{"compound": "alpha-quartz SiO2", "space_group": "P3221", "system": "Ag on Si's site, charge +1, spin 1, about C1 symmetry", "method": "PBEsol on HSE06 geometries", "remark": "a lower, rearranged state exists; may be spin-contaminated", "combined contribution of all silver atoms to the net spin magnetisation [electrons]": 0.13, "combined contribution of all oxygen atoms to the net spin magnetisation [electrons]": 1.89, "combined contribution of all silicon atoms to the net spin magnetisation [electrons]": -0.01}
{"compound": "C (carbon)", "space_group": "Fd-3m", "system": "Ag_C, charge +1, spin 1, about C3v symmetry", "method": "r2SCAN on HSE06 geometries", "combined contribution of all silver atoms to the net spin magnetisation [electrons]": 0.30, "combined contribution of all carbon atoms to the net spin magnetisation [electrons]": 1.70}